formula & symmetry & system & functional & remark & mean electron mass [electron masses] \\
\hline
C$_{6}$H$_{8}$O$_{4}$ & P1 & +1.2% biaxial strain in the (010) plane & HSE06+D3 & doubtful & 2.61 \\
TiPbAs$_{2}$O$_{8}$ & C2/m & - & GGA-PBEsol & - & 1.09 \\
C$_{12}$H$_{36}$Cl$_{12}$O$_{6}$S$_{6}$Tc$_{3}$ & P$\bar{1}$ & - & vdW-DF-cx & doubtful & 8.75 \\
BiNO$_{2}$F$_{6}$ & Cmmm & - & HSE06+D3 & - & 0.98 \\